Calculated properties

- Si4O5N2 on Si(001), Si atom (bonded to 2 O at 1.62 to 1.64 Å, 1 F at 1.67 Å and 1 N at 1.73 Å; bonded to the added F; 1.8 Å into the amorphous Si4O5N2 from the interface) at an O vacancy with added F (charge +1; 0.3 Å into the amorphous Si4O5N2 from the interface) in a stack: r²SCAN ΔSCF on HSE06 geometries (remark: atoms' shifts narrowly missed their lab check; one small model of the interface; a final state kept from drawing electrons into an empty level; the frozen core made Si's shifts 12% too large in test molecules; includes this model's interface dipole) core-level Si 2p binding-energy shift (relative to the mean line inside the Si without the defect) 5.35 eV
- amorphous SiO2 with an amorphous Al2O3 overlayer, Si atom (bonded to 1 H at 1.46 Å and 3 O at 1.59 to 1.69 Å; bonded to the added H; 0.1 Å into the amorphous Al2O3 from the interface) at an O vacancy with added 2 H (charge +2; 0.4 Å into the amorphous Al2O3 from the interface) in a stack: r²SCAN ΔSCF on HSE06 geometries (remark: atoms' shifts narrowly missed their lab check; one small model of the interface; includes a wider rearrangement of the stack; the frozen core made Si's shifts 12% too large in test molecules) core-level Si 2p binding-energy shift (relative to the same atom without the defect) 1.16 eV
- 4H-SiC/SiO2 heterostructure formed on the polar faces, Si atom (bonded to 4 C at 1.74 to 1.90 Å; 2.8 Å from the defect's centre; 3.7 Å into the 4H-SiC from the interface at the Si face (0001) of 4H-SiC) at a Si vacancy (charge +1; spin moment 1 μB; 5.8 Å into the 4H-SiC from the interface at the Si face (0001) of 4H-SiC) in a stack: PBEsol ΔSCF on HSE06 geometries (remark: atoms' shifts narrowly missed their lab check; one small model of the interface; the mean of any spin-split line; atoms move off their sites; the frozen core made Si's shifts 12% too large in test molecules) core-level Si 2p binding-energy shift (relative to the same atom without the defect) 0.48 eV
- SiO2/Si3N4 stack, Si atom (bonded to 2 O at 1.62 to 1.63 Å, 1 N at 1.72 Å and 1 Si at 2.43 Å; 1.2 Å from the defect's centre; 0.2 Å into the amorphous Si3N4 from the interface) at an O vacancy (charge 0; 0.3 Å into the amorphous Si3N4 from the interface) in a stack: HSE06 ΔSCF (remark: atoms' shifts narrowly missed their lab check; one small model of the interface; the frozen core made Si's shifts 12% too large in test molecules) core-level Si 2p binding-energy shift (relative to the mean line inside the amorphous Si3N4 without the defect) 0.17 eV
- amorphous SiO2 with an orthorhombic Hf0.5Zr0.5O2(100) overlayer, Si atom (bonded to 4 O at 1.60 to 1.65 Å; 3.0 Å from the defect's centre; 1.0 Å into the amorphous SiO2 from the interface) at an O vacancy with 2 La in place of Hf and Zr beside it (charge 0; 0.8 Å into the orthorhombic Hf0.5Zr0.5O2 from the interface) in a stack: HSE06 ΔSCF (remark: atoms' shifts narrowly missed their lab check; one small model of the interface; the alloy is an ordered stand-in; includes a wider rearrangement of the stack; atoms move off their sites; the frozen core made Si's shifts 12% too large in test molecules) core-level Si 2p binding-energy shift (relative to the same atom without the defect) 0.60 eV
- SiO2-covered Si(001), Si atom (bonded to 1 P at 2.29 Å and 3 Si at 2.34 to 2.41 Å; bonded to the added P; 1.9 Å into the Si from the interface) at a Si dangling bond (backed by three Si, a model of the Pb1 centre) with P in place of the Si (charge 0; 0.6 Å into the Si from the interface) in a stack: HSE06 ΔSCF (remark: atoms' shifts narrowly missed their lab check; one small model of the interface; the frozen core made Si's shifts 12% too large in test molecules) core-level Si 2p binding-energy shift (relative to the mean line inside the Si without the defect) 0.32 eV
- cubic Y2O3, complex formed by a Ge dopant on an Y site and a Si dopant on an Y site, charge 0, on the Y site with 6 O at 2.25 to 2.33 Å and the Y site with 6 O at 2.28 Å, atom: Si with 4 O at 1.65 to 1.69 Å, part of the defect: HSE06 ΔSCF on r²SCAN geometries (remark: such values missed their lab check; the frozen core may make Si's shifts 10 to 20% too large) core-level Si 2p binding-energy shift (relative to Si on Y's site at charge +1) -0.46 eV
- 4H-SiC (No. 186), complex formed by a Mg dopant on a Si site and a Si-on-C antisite, 4H polytype, charge 0, on the Si site with 4 C at 1.88 to 1.89 Å and the C site with 4 Si at 1.89 Å, atom: Si with 3 Si at 2.20 Å and 1 Mg at 2.44 Å, part of the defect: r²SCAN ΔSCF (remark: such values missed their lab check; the frozen core may make Si's shifts 10 to 20% too large; less sure, as charge may have moved towards the hole) core-level Si 2p binding-energy shift (relative to the mean over Si's sites in the perfect crystal) -1.83 eV, final-state (screening) part of the Si 2p shift (relative to the mean over Si's sites in the perfect crystal) -0.83 eV
- SiO2/Si0.5Ge0.5(001) stack with the Si0.5Ge0.5 coherently strained to silicon, Si atom (bonded to 3 O at 1.63 to 1.65 Å and 1 Si at 2.41 Å; 1.5 Å from the defect's centre; 1.3 Å into the amorphous SiO2 from the interface) at an O vacancy (charge 0; 2.7 Å into the amorphous SiO2 from the interface) in a stack: HSE06 ΔSCF (remark: atoms' shifts narrowly missed their lab check; one small model of the interface; the alloy is an ordered stand-in; the frozen core made Si's shifts 12% too large in test molecules) core-level Si 2p binding-energy shift (relative to the same atom without the defect) -0.63 eV
- interface model of monoclinic HfO2(001) on a-SiO2, Si atom (bonded to 1 H at 1.46 Å and 3 O at 1.60 to 1.62 Å; bonded to the added H; 2.7 Å into the amorphous SiO2 from the interface) at interstitial H (charge -1; 4.1 Å into the amorphous SiO2 from the interface) in a stack: HSE06 ΔSCF (remark: atoms' shifts narrowly missed their lab check; one small model of the interface; the frozen core made Si's shifts 12% too large in test molecules) core-level Si 2p binding-energy shift (relative to the mean line inside the amorphous SiO2 without the defect) -1.26 eV
- ZrO2/SiO2 on a (001)-oriented silicon substrate, Si atom (bonded to 1 H at 1.60 Å and 3 Si at 2.33 to 2.35 Å; bonded to the added H; 6.9 Å into the Si from the Si/SiO2 interface at the channel's lower face) at interstitial H (charge +1; 7.8 Å into the Si from the Si/SiO2 interface at the channel's lower face) in a stack: HSE06 ΔSCF (remark: atoms' shifts narrowly missed their lab check; one small model of the interface; the frozen core made Si's shifts 12% too large in test molecules) core-level Si 2p binding-energy shift (relative to the same atom without the defect) 1.04 eV
- SiO2 on InGaZnO4 (both amorphous, model 2), Si atom (bonded to 4 O at 1.59 to 1.68 Å; 2.3 Å from the defect's centre; 2.5 Å into the amorphous SiO2 from the interface) at interstitial H (charge +1; 2.8 Å into the amorphous SiO2 from the interface) in a stack: HSE06 ΔSCF (remark: atoms' shifts narrowly missed their lab check; one small model of the interface; the frozen core made Si's shifts 12% too large in test molecules) core-level Si 2p binding-energy shift (relative to the same atom without the defect) 1.55 eV